DFT results

Crystal & Symmetry & Functional & Cell volume per atom [Å³/atom] \\
\hline
cubic caesium selenide (Cs$_{2}$Se) & Fm$\bar{3}$m & r²SCAN & 50 \\